Calculated properties

crystal & symmetry & system & theory & remark & result & observed \\
\hline
ThZrTiO6 & Cm & -1.6% uniaxial strain along [100] & DFT (r2SCAN) & - & harmonic mean of the directional hole effective masses 1.571 mₑ; strain energy 1.636 meV atom⁻¹; stress along the uniaxial loading direction (positive for tension) -2.356 GPa & - \\
MgGeO$_2$ & I4mm & - & rev-vdW-DF2 & doubtful: the cell is unstable against strain in DFT & elastic stiffness constant C$_{11}$ 94.10 GPa; elastic stiffness constant C$_{12}$ 113.6 GPa; elastic stiffness constant C$_{13}$ 35.68 GPa; elastic stiffness constant C$_{33}$ 96.29 GPa; elastic stiffness constant C$_{44}$ 15.38 GPa & - \\
Ba$_2$PbGeO$_6$ & P4/mmm & - & SevenNet-l3i5 (machine-learned potential) & - & Hill shear modulus 73.42 GPa; E$_{Hill}$ 179.9 GPa; elastic stiffness constant C$_{11}$ 209.2 GPa; elastic stiffness constant C$_{12}$ 66.57 GPa; elastic stiffness constant C$_{13}$ 56.21 GPa; elastic stiffness constant C$_{33}$ 205.9 GPa & - \\
In2Sn7 & P-31m & +0.5% biaxial strain in the (0001) plane & PET-OMAD-S (machine-learned potential) & - & strain energy 0.248 meV atom⁻¹; mean in-plane normal stress in the tension-positive convention 0.302 GPa & - \\
Pd2CuSn & P4/mmm & - & hybrid DFT (HSE06) & - & bulk modulus B 148 GPa & - \\
VAu3 & Pm-3m & on the lattice of VRh3 & PET-OMat-S (machine-learned potential) & - & Hill shear modulus 55.57 GPa; E$_{Hill}$ 160.5 GPa; elastic stiffness constant C$_{11}$ 500.2 GPa; elastic stiffness constant C$_{12}$ 465.9 GPa; elastic stiffness constant C$_{44}$ 115.4 GPa; VRH Poisson's ratio 0.444 & - \\
C2H12Al2N2 & P21/c & - & PET-MAD-S 1.6+D3(BJ) (machine-learned potential) & - & enthalpy of formation -0.14 eV/atom & - \\
ordered Cu$_2$CdSi$_{0.5}$Ge$_{0.5}$S$_4$ & Amm2 & constrained to the Cu$_4$Zn$_2$SiGeS$_8$ lattice & hybrid DFT (HSE06) & - & theoretical band gap E$_g$ 2.26 eV & - \\
V$_5$MoFe$_4$ & P4/mmm & - & rVV10 & - & theoretical band gap E$_g$ 0.00 eV & - \\
ε-Ti$_2$N & P4$_2$/mnm & ε$_{biax}$ = -2.4% in the (100) plane & hybrid DFT (HSE06) & doubtful: the k-mesh, or the interpolation on it, may be too coarse & D(E) averaged from about 0.2 eV below to about 0.2 eV above E$_F$ 0.314 states/eV per atom & - \\
CdCoO2 & P4/nmm & - & DFT (r2SCAN) & not the ground state & volume 11.4 Å³/atom & - \\
Gd2Zn2Cu & C2/m & - & HISS & - & volume 21.7 Å³/atom & - \\
Ru3NiAl4 & Cmmm & - & PET-OMat-S (machine-learned potential) & - & volume 13.2 Å³/atom & - \\
Mn$_2$Co$_3$Pt$_2$Ni & I-4m2 & - & DFT (PBEsol) & - & volume 11.8 Å³/atom & - \\
RuAu$_5$ & C2/m & - & PET-OMat-S (machine-learned potential) & - & minimum optical phonon frequency ω$_{min}$ at the Γ point (imaginary modes negative) 49.47 cm-1 & - \\
KAlSe$_2$ & I4/mcm & ε$_{biax}$ = +1.2% in the (001) plane & DFT (r2SCAN) & doubtful & harmonic mean of the directional hole effective masses 1.262 mₑ & - \\
SnO2 & I-42d & - & MACE-MPA-0 (machine-learned potential) & - & bulk modulus B 22 GPa & SnO2 (P42/mnm): bulk modulus = 203 GPa (polycrystal, 293 K, adiabatic) \\
Ni$_2$CoCuIn$_2$ & P3m1 & - & vdW-DF2 & - & theoretical band gap E$_g$ 0.00 eV & - \\
Ti6Y2N & P-3m1 & at 4.5 GPa & r2SCAN+SOC & - & volume 18.0 Å³/atom & - \\
Ni$_8$Li & I4/mmm & - & MACE-MPA-0 (machine-learned potential) & - & Hill shear modulus 75.84 GPa; E$_{Hill}$ 197.2 GPa; elastic stiffness constant C$_{11}$ 294.5 GPa; elastic stiffness constant C$_{12}$ 65.76 GPa; elastic stiffness constant C$_{13}$ 133.9 GPa; elastic stiffness constant C$_{33}$ 225.8 GPa & - \\
Hf5Fe4Ge & P4/mmm & - & PBEsol+DMFT & - & largest paramagnetic-state d-shell local moment at long times 0.230 μB; maximum instantaneous local moment of a d shell 1.683 μB; m*/m$_{band}$ 1.231 & - \\
CuFe$_3$PtNi & Pm & - & DFT (PBEsol) & - & volume 11.9 Å³/atom & - \\
Rb$_2$AgBiBr$_6$ & Fm-3m & uniaxial strain ε = +2% along [111] & DFT (r2SCAN) & - & lattice parameter a 11.30 Å; density ρ 4.455 g cm⁻³; average nearest-neighbour interatomic distance 3.036 Å; smallest first-neighbour distance of silver 2.799 Å; longest Ag–neighbour distance in the first coordination sphere 2.799 Å; strain averaged over the two transverse directions -0.734 % & - \\
N & Immm & - & rev-vdW-DF2 & - & volume 20.7 Å³/atom & - \\